Computed values

crystal	space group	case	method	remark	result
layered Ruddlesden-Popper perovskite Ca₅Ti₄O₁₃	-	Cmc2_1 (No. 36), relaxed to zero stress, a ≤ b along the ideal RP parent axes	r2SCAN+rVV10	not checked against measurements	mean bond angle at the anions that join octahedra 155.2 degrees; largest deviation of a cell angle from 90° 0.7 degrees
tetragonal MgF₂	-	gold substitutional on magnesium	DFT-HSE06	spin-orbit coupling matters here, and is left out; less sure for a partly filled d or f shell; the carriers may be the host's own; a charge may not be stable; the host's gap may be too narrow	transition level above valence band (+2/+1) 0.95 eV; transition level below conduction band (+2/+1) 8.51 eV
β-Si₃N₄(0001) surface terminated with 6.0 NH₂ and 6.0 NH per nm²	-	band of the rock of NH2 bonded to Si (one mode per cell) at the reacting site after the step N-H* + SiMe3Cl → N-SiMe3* + HCl, 1.5 nm² per periodic cell	r2SCAN+rVV10	such values missed their lab check in r2SCAN+rVV10; the product may have lower forms	harmonic wavenumber 878 cm-1
rutile SnO₂	-	indium substitutional on tin, charge +1, spin 1, about C2v symmetry, nucleus: Sn with 6 O at 2.05 to 2.08 Å, 3.64 Å from the atom with the most spin, mean of 4 alike	DD-PBE0 on HSE06 geometries	-	net spin on the atom (in its Voronoi cell) -0.001 electrons
gas-phase protolysis Rh(acac)(cod) + (CH3)2NNH2 → Rh(CH3N(CH3)NH)(cod) + Hacac	-	Hacac: acetylacetone (enol), acac: acetylacetonate, cod: 1,5-cyclooctadiene	r2SCAN-D4//ωB97X-D3(BJ)	the same calculation in ωB97M-V missed its lab check on activation energies; the saddle lies below the separated products	activation enthalpy at 298 K (from separated reactants, singlet path) 68.2 kJ/mol
TaN	P6̄m2	unsupported (112̄0) film with a thickness of 2.94 nm, made, thickness of 20 atomic planes	DFT-r2SCAN	magnetic here, unlike the bulk, perhaps spuriously	largest atomic magnetic moment 0.45 μB; lowest atomic magnetic moment (negative if opposed to the largest) 0.00 μB; net sum of the atomic magnetic moments (per 40-atom cell) 1.10 μB
P substituting for Ru at the Σ3 (112)[11̄0] symmetric tilt grain boundary in RuAl with the CsCl structure	-	on the Ru site under the strongest compression, 1 solute/0.87 nm²	DFT-r2SCAN	not checked against measurements; the host has moments that may be an artifact	segregation energy from a substitutional site in bulk RuAl (negative if bound) 0.42 eV
Ir(111) with no preadsorbed species	-	band of the Ir-O stretch of O bonded to C and Ir (one mode per cell) at the reacting site before the step OMe* + H* → MeOH (earlier: MeOH dissociates at a bond to H), 1.0 nm² per periodic cell	DFT-PBEsol	-	mean length of the stretching bonds 1.977 Å
clean MgO(100) surface	-	one impact of a neutral 25 eV Ar atom, impinging along the normal 0.1 Å from the top atom (O), path 0.09 Å from O at the top and 0.10 Å from Mg sunk 2.1 Å below the top, 0 K substrate	r2SCAN molecular dynamics	the total energy wasn't well conserved; one trajectory, not a mean	greatest recoil energy of any of the slab's Mg atoms 9.20 eV; greatest recoil energy of any of the slab's O atoms 6.88 eV
O vacancy occupied by a single H atom in amorphous Ga-Sn-Zn-O (Ga:Sn:Zn = 1:2:4)	-	q = +1, H–Ga = 1.59 Å, H–Zn = 1.89 Å, nearest O at 2.46 Å from H	DFT-r2SCAN	a learned potential made the glass; this method's wavenumbers just missed their lab check	highest harmonic wavenumber of H 1884 cm-1; Bader charge of H -0.45 e
reaction SiH3CH3* → CH3* + SiH3* on Ni/Si-terminated NiSi(111) precovered with 5.2 CH3 per nm²	-	slab cell with a surface area of 1.16 nm²	RPBE//rev-vdW-DF2	the barrier may be too high, as the path starts above the reactants' lowest state; the layer rearranges into a higher form than its reference, and a lower one may exist; the clean surface was searched harder than the layer; it binds differently on the clean surface	energy of the transition state less that on the clean surface, both relative to the gas 0.94 eV
InGaZnO4	P2/m	Tc on Ga's site, Ga and Zn ordered in rows, charge +1, spin 3/2, about Cs symmetry, nucleus: O with 1 Ga at 1.87 Å, 1 Tc at 1.96 Å and 1 Zn at 2.05 Å, 1.96 Å from the atom with the most spin, mean of 2 alike	DFT-HSE06	-	principal ¹⁷O hyperfine value (smallest in size) -8.55 MHz; principal ¹⁷O hyperfine value (middle in size) -19.9 MHz; principal ¹⁷O hyperfine value (largest in size) -21.6 MHz; core-polarization part of the isotropic ¹⁷O hyperfine coupling 4.31 MHz
amorphous 3:1:1 indium-gallium-zinc oxide	-	Zn atom (bonded to 4 O at 1.89 to 2.09 Å), defect-free quenched configuration #6	DFT-r2SCAN	such values missed their lab check; a learned potential made the glass	quadrupole coupling C_Q of ⁶⁷Zn -25.4 MHz; field-gradient asymmetry η 0.20
monoclinic Ga₂O₃	-	magnesium–indium defect pair (Mg_Ga–In_Ga), charge 0, spin 1/2, on the Ga site with 6 O at a mean 2.00 Å and the Ga site with 6 O at a mean 2.00 Å, about C1 symmetry, nucleus: O with 3 Ga at 1.85 to 1.93 Å, 2.75 Å from the atom with the most spin	r2SCAN on HSE06 geometries	in a test radical the isotropic part was over 25% off the all-electron value	isotropic ¹⁷O hyperfine coupling a -6.72 MHz; axial ¹⁷O hyperfine coupling b (A∥ = a + 2b) -8.20 MHz
the aqueous cleavage of the Si-N bond of SiF3-NHSi(OH)3 (a cluster model of silicon nitride) by water	-	3 further explicit waters, in pure water, associative path	r2SCAN-D4/SMD//B3LYP-D4	this method missed its lab check; in ωB97M-V/SMD it lies below a neighboring minimum, so is no barrier from that side	Gibbs energy of the second transition state relative to the separated reactants (H transfer, 25 °C) -6.7 kJ/mol
bare GaN(10-10)	-	C atom (bonded to H, 2 C and Pt) of intact adsorbed Pt(MeCp)Me3, coverage 1.01 per nm²	r2SCAN ΔSCF on r2SCAN+rVV10 geometries	its lab check passed, but had no case like this; partly dissociated, with a bond stretched by over 18%; at best metastable, as a reacted form is lower	core-level C 1s binding energy (from the vacuum level of the adsorbate-free surface, calibrated to one measured line) 289.10 eV
bixbyite Y₂O₃	-	zirconium–fluorine defect pair (Zr_Y–F_O), charge +1, spin 1/2, on the Y site with 6 O at a mean 2.28 Å, about C1 symmetry, nucleus: Zr with 5 O at 2.06 to 2.25 Å, part of the defect and with the most spin	DFT-HSE06	not checked against measurements	quadrupole coupling eQVzz/h of ⁹¹Zr -82.1 MHz; field-gradient asymmetry η 0.16
aqueous conversion of [Cu(H2PO4)2(H2O)]⁻ (trigonal planar, singlet, ligand bound by 2 phosphoryl O, protonated at phosphoryl O ×4) to [Cu(H2PO4)2]⁻ (linear, singlet, ligand bound by 2 phosphoryl O, protonated at phosphoryl O ×4)	-	balanced by liquid water; ligand, in any protonation state: phosphate	r2SCAN-D4/SMD//B3LYP-D4 with no outer waters	not checked against measurements	standard Gibbs energy change at 25 °C 7.0 kJ/mol
HfO₂:(Sr,Nb) in the polar Pca2₁ phase, on 6.25% and 12.5% of cation sites respectively	-	zero pressure, single Hf₂₆Nb₄Sr₂O₆₄ SQS realization, uniform (no nucleation or domain walls) switching via Pbcm with through-plane O displacement past the cations	HSE06 on r2SCAN+rVV10 geometries	-	computed band gap (at the transition state) 4.2 eV
excess Nb atom in non-crystalline W₄N	-	relaxed from the largest voids, site-averaged	RPBE on r2SCAN geometries	not checked against measurements; a learned potential made the glass	solution energy (against bulk Nb) 0.39 eV
amorphous indium-zinc oxide (5:1 In:Zn)	-	O atom (neighbours Zn at 2.05 Å (which has 5 O), In at 2.14 Å (5 O), In at 2.17 Å (6 O), In at 2.17 Å (5 O); 3.39 Å from the defect) at an O vacancy (charge +2; the missing O was bonded to 3 In and 1 Zn; nearest metals Zn at 1.3 Å, In at 2.3 Å, In at 2.4 Å, In at 2.9 Å and Zn at 3.2 Å)	HSE06 ΔSCF on r2SCAN geometries	not checked against measurements; a learned potential made the glass; includes a lasting rearrangement of the glass; without the cell's charged background, about 0.2 eV higher per unit of positive charge	core-level O 1s binding-energy shift (relative to its element's mean in the defect-free film) 0.43 eV
(2×1)-reconstructed Ge(100) surface with each dimer atom capped by one H	-	C atom (in C9H17N2Zr; bonded to H, 2 C and Zr; one of 5 alike) of the adsorbed product of the step Ge-H* + ZrCp(NMe2)3 → Ge-Zr(C5H5)(NMe2)2* + HNMe2, adsorbate coverage of 0.78 per nm²	PBEsol ΔSCF on r2SCAN+rVV10 geometries	not checked against measurements; the product may have lower forms	core-level C 1s binding-energy shift (relative to C bonded to H, 2 C and Zr in gaseous ZrCp(NMe2)3) -0.23 eV
AlMo₃	Pm3̄n	molybdenum diffusion via vacancies, host-atom diffusion	optB86b-vdW on r2SCAN geometries	not checked against measurements; an upper bound; activation energies built on it missed their lab check	migration barrier (in all three dimensions) 3.35 eV
TiAlN2	I41/amd	He migration by the interstitial mechanism, at the highest saddle for diffusion in three dimensions, He next to 1 Al and 1 N, host Al displaced off the lattice sites	DFT-r2SCAN	-	Bader charge of He -0.11 e; Bader volume of He 3.4 Å³
amorphous Si2N2O with 1.7 NH2, 3.4 OH and 3.4 NH per nm²	-	O atom (in C2HF3O2; bonded to C, and to Si of the surface) of reacted CF3COOH (inserted into a surface Si-N bond), coverage 0.85 per nm²	PBEsol ΔSCF on r2SCAN+rVV10 geometries	not checked against measurements; one small patch, and a learned potential made the glass; the surface is metastable, as it has a lower form; other products may be lower	core-level O 1s binding-energy shift (relative to O bonded to C in gaseous CF3COOH) -1.95 eV
individual V atom on an uncovered InP(110) substrate	-	-	r2SCAN+rVV10	this method missed its lab check on metal adatoms; the adatom is metastable, as it's lower once it enters or rearranges the surface; it lies within the top layers, so is no ordinary adatom; functionals disagree on its spin	adsorption energy from the free atom (negative if bound) -3.260 eV
glassy Ta₃N₅	-	one triplet O2 molecule, most stable location in one simulation box, center-to-nearest-atom distance in undisturbed glass: 2.7 Å, shortest contact: O···N 2.73 Å	rev-vdW-DF2 on r2SCAN+rVV10 geometries	not checked against measurements; a learned potential made the glass; the search can miss sites where the gas takes an electron or reacts; for the intact gas, which may also react with the glass	solution energy (from the free gas, negative if bound) -0.18 eV
CH₃CH₂CH₂_ad → CH₃CHCH₂_ad + H_ad on the (010) facet of ScSi terminated by both Sc and Si (axis lengths c < a < b)	-	-	RPBE//rev-vdW-DF2	-	activation barrier from the adsorbed reactant 0.80 eV
BN	F4̄3m	B PKA, single 27.1 eV recoil event in a 184-atom cell at 0 K, 4-fold N coordination, launched ~3° from [110] and 38° from the vector to a bonded neighbour, initial line of flight passing 0.1 Å from the B atom 2.5 Å ahead	DFT-r2SCAN	not checked against measurements	energy stored in the relaxed damage 14.17 eV
S on Si's site with added H near the interface of Si3N4 on Si(001)	-	3.3 Å into the Si from interface 1	DFT-HSE06	one site in one model; a metastable level; this method missed its lab check	transition level above valence band of Si (+3/+2) 0.20 eV
amorphous In-Ga oxide (In:Ga = 1:1)	-	Ga atom (bonded to 5 O; 2.73 Å from the defect) at interstitial H (charge -1; as H on metal; nearest metals In at 1.7 Å, Ga at 2.7 Å, In at 2.8 Å, Ga at 2.8 Å and Ga at 3.4 Å)	DFT-r2SCAN	such values missed their lab check; a learned potential made the glass; usually not the lowest form at this charge	quadrupole coupling C_Q of ⁷¹Ga 16.0 MHz; field-gradient asymmetry η 0.27
H_i in a-In-Ga-Zn-O (In:Ga:Zn = 10:1:1)	-	177-atom cell, configuration 1	HSE06 + transition-state theory with r2SCAN prefactors	a learned potential made the glass; the activation energy is too high, to judge by measurements	log10 of the defect's diffusivity in cm²/s (charge +1, at 100 °C) -22.4; log10 of the defect's diffusivity in cm²/s (charge +1, at 200 °C) -17.8; log10 of the defect's diffusivity in cm²/s (charge +1, at 300 °C) -14.9; log10 of the defect's diffusivity in cm²/s (charge +1, at 400 °C) -12.7